WV<sub>3</sub>O<sub>8</sub> (tungsten vanadium oxide) (Cmmm) (under biaxial strain of -2% in the (001) plane) was studied in PET-OMat-S (machine-learned potential), where its average volume per atom equals 10.8 A^3/atom.

Within MACE-MPA-0 (machine-learned potential), NaCuIn<sub>2</sub>Se<sub>4</sub> (sodium copper indium selenide) (I-42m) is found to have an isotropic shear modulus μ (Hill approximation) of 11.85 GPa, a VRH Young's modulus of 32.29 GPa, a single-crystal elastic constant C11 of 49.41 GPa, a single-crystal elastic constant C12 of 35.21 GPa, a single-crystal elastic constant C13 of 33.27 GPa and a single-crystal elastic constant C33 of 48.71 GPa.

Within DFT (r2SCAN), the Sr-Mn-In compound SrMnIn<sub>3</sub> (Pm-3m) is found to have a length of lattice vector a of 5.151 Å, a density of 5.916 g/cc, a nearest-neighbor distance averaged over all atoms of 2.789 Å, a shortest Sr–neighbor distance in the first coordination shell of 3.643 Å and a maximum first-shell Sr–neighbour separation r<sub>max</sub> of 3.643 Å.

AuAgPd2In2 (P3m1) (+3% biaxial strain in the (0001) plane) was studied in AM05, where its density of states N(E) averaged over approximately E<sub>F</sub> ± 0.2 eV equals 0.378 states/eV per atom.

Within WC, cubic antiperovskite SnSr<sub>3</sub>O is found to have an average volume per atom of 26.5 A^3/atom.

LaScAg2Cd2P4 (P3m1) was studied in SCAN (remark: doubtful: it includes the strain energy of another functional's geometry), where its formation energy equals -0.69 eV per atom.

Within hybrid DFT (HSE06), the Fe-Pd-Cu compound FePd<sub>2</sub>Cu (I4/mmm) (moments alternating up-down-up-down) is found to have a magnetization M of 0.00 μB per atom.

Within rMS-RPBEl, PtHf<sub>4</sub>Se<sub>5</sub>Te<sub>5</sub> (P3m1) is found to have a density of states N(E) averaged over approximately E<sub>F</sub> ± 0.4 eV of 0.217 states/eV per atom.

Within HSE12s, C2Sb2O6S2 (C2/c) (at 6 GPa) is found to have a computed E<sub>g</sub> of 2.44 eV.

Within EV93, perovskite MnTlF<sub>3</sub> is found to have an electron band mass of 0.51 mₑ.

the Ni-Ag-In compound NiAg<sub>8</sub>In<sub>5</sub> (Amm2) was studied in MACE-MPA-0 (machine-learned potential), where its isotropic shear modulus μ (Hill approximation) equals 17.96 GPa, its VRH Young's modulus equals 49.76 GPa, its Poisson's ratio (Voigt–Reuss–Hill average) equals 0.385, its longitudinal wave velocity of the polycrystalline aggregate equals 3.228 km/s, its polycrystalline shear wave velocity equals 1.393 km/s and its elastic-constant Debye temperature T<sub>D</sub> equals 175.1 K.

Ti4NiAg (P4/mmm) (+2% biaxial strain in the (110) plane, other dimensions held) was studied in DFT-LDA, where its density of states N(E) averaged over approximately E<sub>F</sub> ± 0.2 eV equals 0.763 states/eV per atom.